Simulation summary

* hexagonal SiGe (P63/mmc, #194): PET-OMAD-S (machine-learned potential) relative energy E_rel (reference: Cm structure) 263.0 meV/atom
* tetragonal InAlN2 (I-42d, #122): DFT-PBEsol relative energy E_rel (reference: Cm structure) -60.42 meV/atom
* 4H-ZnS (P63mc, #186), P63mc starting geometry: DFT-PBEsol relative energy E_rel (reference: Cm structure) 0.32 meV/atom
* rhombohedral CuZr (R-3m, #166): PET-MAD-S 1.6 (machine-learned potential) (remark: doubtful: it relaxed to a cell whose proportions differ from the given one's by over 8%) relative energy E_rel (reference: Cm structure) 330.9 meV/atom
* 6H-SiC (P63mc): TPSS relative energy E_rel (reference: Cm structure) -627.0 meV/atom
* cubic SiSn (F-43m, #216): DFT-PBEsol relative energy E_rel (reference: Cm structure) 17.96 meV/atom
* ZnSnO3 (R3c): DFT-PBEsol (remark: doubtful: it includes the strain energy of another functional's geometry) relative energy E_rel (reference: Cm structure) -174.6 meV/atom
* rhombohedral MgZnO2 (R-3m, #166): r²SCAN+D4 (remark: doubtful: it includes the strain energy of another functional's geometry) relative energy E_rel (reference: Cm structure) -18.07 meV/atom